DFT results

PBE+U run on Mn₂HfCrO₆ in Pmm2 finished: total magnetic moment per atom = 0.00 μB per atom
rVV10 run on BaNi₂PAs in P4mm, spins alternating (110) planes finished: total magnetic moment per atom = 0.00 μB per atom
PBE+D3(BJ) run on VSn₂Se₆ in P3̄m1, +1.12% shear strain between [11-20] and [0001] finished: total magnetic moment per atom = 0.13 μB per atom
PBEsol run on Cr₄Sn₂CN in P3̄m1 finished: total magnetic moment per atom = 0.41 μB per atom
LDA run on FeCoNi2 in Cm, +3% biaxial strain in the (001) plane, other dimensions held finished: total magnetic moment per atom = 1.33 μB per atom
LDA run on Fe₇Sn₄ in P6̄m2 finished: total magnetic moment per atom = 1.29 μB per atom
PBEsol run on La2RuCuSb4 in P-4m2, +0.5% biaxial strain in the (100) plane finished: total magnetic moment per atom = 0.00 μB per atom
r²SCAN run on CoPt₃Ni₂Si₃ in I4̄m2 finished: total magnetic moment per atom = 0.16 μB per atom
r²SCAN run on Li₃Co₄SnO₈ in C2/m finished: total magnetic moment per atom = 0.31 μB per atom
HSE06 run on In2CoF4 in I4/mmm finished: total magnetic moment per atom = 0.43 μB per atom
HSEsol run on Sr₂GaMnO₅F in Pmmm (remark: not the ground state) finished: total magnetic moment per atom = 0.30 μB per atom
RPBE run on Sr₂HfMnO₆ in P4/mmm, -1.2% biaxial strain in the (001) plane (remark: not the ground state) finished: total magnetic moment per atom = 0.30 μB per atom
HSEsol run on Mo4AlS8 in F-43m finished: total magnetic moment per atom = 0.08 μB per atom
PBE+D3(BJ) run on SbVS4 in P-6m2 finished: total magnetic moment per atom = 0.13 μB per atom
r²SCAN run on L12 FeNi₃ finished: total magnetic moment per atom = 1.32 μB per atom; vs experiment: saturation moment per atom = 1.22 μB (single crystal, 300 K, atomically ordered, volume magnetization)
PBE+U run on NaLa₄CoO₈ in Cmmm finished: total magnetic moment per atom = 0.00 μB per atom